Computed values

HSE06 with spin–orbit coupling predicts that holes in BaTi4O9 (space group Pmmn) (remark: The holes are so heavy that they may hop rather than move in bands, which the calculation assumes) has a peak τ-scaled power factor σS²/τ at 300 K of 14 ×10¹⁰ W/(m K² s), a peak τ-scaled power factor σS²/τ at 600 K of 21 ×10¹⁰ W/(m K² s) and a peak τ-scaled power factor σS²/τ at 900 K of 24 ×10¹⁰ W/(m K² s).